With r²SCAN on HSE06 geometries, we obtain for Nb on Hf's site next to Zr on Hf's site in monoclinic HfO2 in P21/c (charge 0, spin 1/2, about C1 symmetry, nucleus: Hf with 7 O at 2.05 to 2.25 Å, 3.45 Å from the atom with the most spin) (remark: hardly checked against measurements for such a metal; the isotropic part lacks core polarization) a ¹⁷⁷Hf isotropic hyperfine parameter a_iso of 8.01 MHz and a ¹⁷⁷Hf anisotropic hyperfine parameter b (A∥ = a + 2b) of -0.19 MHz.